First-principles data

## YNiO3 [R-3]
r2SCAN+U results
maximum local magnetic moment: 1.47 μB
saturation magnetisation μ_0M_s: 0.22 T
magnetic energy difference ΔE = E_other − EFM (lowest-energy other order): 27 meV per magnetic atom
measured: YNiO3 (monoclinic perovskite, P21/c): ordered moment = 0.7 μB (for Ni, Ni4+ site of charge-disproportionated structure)